DFT results

rev-vdW-DF2 gives CH3C(CH2)OH(ads) on NiAl(100) with Al termination a minimum adsorbate–surface C–Al distance of 2.05 Å, a minimum adsorbate–surface O–Al distance of 1.93 Å, a maximum C–C bond distance in the adsorbate of 1.54 Å and a C–O bond length in the adsorbate of 1.55 Å.

rev-vdW-DF2 gives cyclo[CCHCHCHCH] adsorbed on Al-terminated γ-TiAl(110) precovered with 15.3 Al per nm² (1.37 nm² cell) a minimum adsorbate–surface C–Al distance of 2.00 Å, a maximum C–C bond distance in the adsorbate of 1.44 Å and a C–H bond length in the adsorbate of 1.09 Å.

r2SCAN+rVV10 gives CO adsorbate on a clean amorphous Al2O3 substrate (coverage 0.90 × 10¹⁴ cm⁻², molecular state) (remark: one small patch, and a learned potential made the glass) a shortest C-Al bond length between adsorbate and surface of 2.14 Å and a maximum change in C–O bond length upon adsorption of -0.004 Å.

rev-vdW-DF2 predicts that CH3C(CH2)N on Al/Cu-terminated θ-CuAl2(101) has a minimum adsorbate–surface C–Al distance of 2.10 Å, a minimum adsorbate–surface N–Al distance of 1.97 Å, a minimum adsorbate–surface N–Cu distance of 2.13 Å, a r_max(C–H), adsorbate-internal bonds of 1.11 Å, a maximum C–C bond distance in the adsorbate of 1.50 Å and a C–N bond length in the adsorbate of 1.35 Å.

rev-vdW-DF2 predicts that CHCHCH(ads) on Ni2Al3(10-11) with Al termination has a minimum adsorbate–surface C–Al distance of 2.02 Å, a C–H bond length in the adsorbate of 1.10 Å and a d_C–C of the adsorbed species of 1.41 Å.

rev-vdW-DF2 predicts that CHC adsorbed on Al/Rh-terminated RhAl(110) precovered with 15.8 Al per nm² (1.01 nm² cell) (remark: the surface itself rearranges; an adsorbed state may be short-lived) has a minimum adsorbate–surface C–Al distance of 1.95 Å, a d_C–C of the adsorbed species of 1.41 Å and a C–H bond length in the adsorbate of 1.10 Å.